We ran DFT (r2SCAN) on Mg at the Mo(110)/TiN(111) coincidence interface with Ti-terminated TiN (minimum-energy site, areal solute density 1/0.98 nm⁻², commensurate 14:13 surface cells, θ = 0.8°, ε(TiN) = 0.2%, -2.7%) (remark: an idealized interface, with no sites tried inside the TiN) and found that its nearest Ti neighbour distance from the Mg solute is 2.75 Å, its nearest Mo neighbour distance from the Mg solute is 2.75 Å, its nearest N neighbour distance from the Mg solute is 3.53 Å, its Bader charge of solute Mg is 1.52 e, its local magnetic moment of the Mg solute from Hirshfeld analysis is 0.00 μ_B and its Voronoi volume V_V of solute Mg is 16.9 Å^3.